Simulation summary

hydroxylated monoclinic HfO₂(-111) surface (terminal OH 2.3 nm⁻², bridging OH 2.3 nm⁻²) after OH-to-Cl substitution of 3.1 nm⁻², recoil ejection of HfCl2 from the surface, kick along the outward normal to the group HfCl2 as a whole with ligands that it shared with its neighbours, which has 5 Hf-O and 3 Cl-Hf bonds to the surface and whose Hf lies 1.83 Å below the highest atom, 1.31 nm² cell at 0 K, one trajectory after a recoil of 18.42 eV by r²SCAN molecular dynamics -> increase in potential energy at t = 14.8 fs 2.12 eV, increase in potential energy at t = 29.8 fs 4.76 eV, increase in potential energy at t = 46.3 fs 6.56 eV, increase in potential energy at t = 65.8 fs 7.72 eV, increase in potential energy at t = 88.3 fs 9.70 eV, increase in potential energy at t = 116.8 fs 11.52 eV